First-principles data

Crystal & Case & Method & Remark & Result \\
\hline
rearranged form of amorphous Al2O3 with OH, after adsorbing 5.4 HCl per nm² & removal of one surface atom as AlCl3(g), 1.11 nm² cell & r2SCAN+rVV10 & not checked against measurements; a rebuilt layer, which a real surface needn't reach; an upper bound; one patch of a glass that a learned potential made & removal energy (at the easiest site found, with any ligands taken from the surface) 3.09 eV \\
amorphous HfO2 with 6.7×10¹⁴ OH/cm² & reaction O-H* + Hf(NMe2)4 → O-Hf(NMe2)3* + HNMe2 (Hf(NMe2)4 = tetrakis(dimethylamido)hafnium) at a full inhibitor layer of trimethoxy(phenyl)silane (bound by SiPh(OMe)3 + H* → SiC8H11O2* + CH4O; 2.5 per nm²), less one molecule per cell,, 1.19 nm² cell, gas at 10 Pa & transition-state theory on rev-vdW-DF2//r2SCAN+rVV10 & not checked against measurements; a higher saddle may lie on the way; a surface atom is drawn up, over an unknown barrier; an unconfirmed saddle; one patch of a glass that a learned potential made; the reference layer relaxed to a lower form; with estimated vibrations & log10 of the net rate per site in s⁻¹, ignoring competing reactions (150 °C) -7.3; log10 of the net rate per site in s⁻¹, ignoring competing reactions (250 °C) -6.8; log10 of the net rate per site in s⁻¹, ignoring competing reactions (350 °C) -6.5 \\
amorphous-phase InGaZnO4 & O atom (of a hydroxyl; neighbours Ga at 1.87 Å (which has 5 O), In at 2.10 Å (6 O); H at 0.995 Å; 1.0 Å from the defect) at interstitial H (charge +1; as a hydroxyl; nearest metals Ga at 2.3 Å, In at 2.6 Å, Ga at 2.6 Å, Zn at 2.7 Å and Ga at 2.9 Å), 1 eV broadening, energy scale calibrated to ZnO's measured peak & LAK with a full core hole on r2SCAN geometries & not checked against measurements; a learned potential made the glass & peak cross-section of the O K-edge absorption (the only peak) 1.50 Mb \\
Ti–Rh pair (neutral atoms, isolated) & lowest electronic state found, relative to the separate atoms & scalar-relativistic Hartree-Fock & not checked against measurements & interaction energy (1.2 Å apart) 40.23 eV; interaction energy (1.3 Å apart) 24.71 eV; interaction energy (1.4 Å apart) 14.80 eV; interaction energy (1.5 Å apart) 8.925 eV; interaction energy (1.6 Å apart) 5.614 eV; interaction energy (1.8 Å apart) 2.900 eV \\
reaction MoCp2* + H* → Mo(Cp)* + CpH* on Mo(321) & - & r2SCAN+rVV10//rev-vdW-DF2 & the same calculation in rev-vdW-DF2 missed its lab check; the saddle is only one stage's, and another may be higher; the barrier may be far too high, as the path may not begin at the reactant's lowest pose; DFT didn't follow the whole path; the saddle is mainly another motion than the bond's breaking & activation barrier from the separately adsorbed reactants 1.59 eV \\
the gas-phase silylation SnCl4 + SiHCl3 → Sn(SiCl3)Cl3 + HCl & - & r2SCAN-D4//ωB97X-D3(BJ) & not checked against measurements & reaction enthalpy at 298 K 48.3 kJ/mol \\
bare Si(100), with buckled dimers (p(2×2)) & C atom (bonded to 3 H and Si; one of 3 alike) of intact adsorbed SiMe3(OH), coverage 0.85 per nm² & PBEsol ΔSCF on r2SCAN+rVV10 geometries & its lab check passed, but had no case like this; at best metastable, as a reacted form is lower & core-level C 1s binding energy (from the vacuum level of the adsorbate-free surface, calibrated to one measured line) 289.75 eV \\
the gas-phase dissociation SbH2(NMe2) → SbH2 + NMe2 & - & B2GP-PLYP-D3(BJ)//ωB97X-D3(BJ) & not checked against measurements & bond dissociation energy at 0 K 2.06 eV \\
(101) face of alpha-cristobalite SiO2 carrying 4.9 hydroxyls per square nanometre as single silanols & Si atom (in C2H7Si; bonded to H and 2 C, and to O of the surface) of the adsorbed product of the step O-SiMe2(NMe2)* → O-SiHMe2* + MeN=CH2 (earlier: SiMe2(NMe2)2 binds at O-H and loses NMe2 as HNMe2), coverage 0.61 per nm² & HSE06 ΔSCF on r2SCAN+rVV10 geometries & its lab check passed, but had no case like this; the product may have lower forms & core-level Si 2p3/2 binding energy (from the vacuum level of the adsorbate-free surface, calibrated to one measured line) 106.82 eV; core-level Si 2p3/2 binding-energy shift (relative to the substrate's own line) -1.87 eV \\
clean (0001) surface of ruthenium & reaction AlMe3 → AlMe2* + Me* (AlMe3 = trimethylaluminium) at a full inhibitor layer of aniline (bound by aniline → C6H6N* + ½ H2; 1.9 per nm²), less one molecule per cell,, 1.57 nm² cell, gas at 10 Pa & transition-state theory on r2SCAN+rVV10 & not checked against measurements; other bonds change too; with estimated vibrations & log10 of the net rate per site in s⁻¹, ignoring competing reactions (150 °C) 4.5; log10 of the net rate per site in s⁻¹, ignoring competing reactions (250 °C) 4.4; log10 of the net rate per site in s⁻¹, ignoring competing reactions (350 °C) 4.4 \\
amorphous multicomponent oxide with In, Ga and Zn cations in a mole ratio of 2:1:1 & O atom (bonded to 2 In and 1 Ga at 1.85 to 2.19 Å), defect-free, quenched sample 7 & DFT-r2SCAN & such values missed their lab check; a learned potential made the glass & quadrupole coupling C_Q of ¹⁷O 5.19 MHz; field-gradient asymmetry η 0.05 \\
gas-phase dissociative ionization e⁻ + Zn(acac)2 → Zn(acac)⁺ + acac + 2 e⁻ & acac: acetylacetonato & PBE0-D3(BJ)//ωB97X-D3(BJ) & not checked against measurements & thermochemical threshold energy at 0 K 11.01 eV \\
the reaction RuH2(PF3)* → RuH(PF3)* + H* on Ru/Si-terminated CsCl-type RuSi(110) & - & optB88-vdW//rev-vdW-DF2 & the same calculation in rev-vdW-DF2 missed its lab check & activation barrier from the adsorbed reactant 0.52 eV \\
polar orthorhombic (Pca21) Hf0.5Zr0.5O2 with Sm on 18.8% of the cation sites and compensating vacancies on 4.69% of the O sites & stress-free, one quasi-random Hf13Zr13Sm6O61 cell & r2SCAN+rVV10 & not checked against measurements; the polar phase is strongly distorted; a more distorted form of the stress-free polar phase is lower & lattice constant a 5.265 Å; lattice constant b 5.153 Å; lattice constant c 5.163 Å \\
aqueous half-reaction [Ce(OH)(H2O)7]³⁺ + e⁻ ⇌ [Ce(OH)(H2O)7]²⁺ & - & ωB97M-V/SMD//B3LYP-D4 with no outer waters and a literature proton hydration energy & this method missed its lab check; the method's mean absolute error on like measurements is 0.49 V & standard reduction potential vs SHE 1.82 V \\
phosphorus substituting for silicon at the Σ5 (310)[001] symmetric tilt grain boundary in fluorite NiSi2 & substituting on the most open Si site, one solute atom per 0.92 nm² & DFT-r2SCAN & not checked against measurements & segregation energy from a substitutional site in bulk NiSi2 (negative if bound) -0.88 eV \\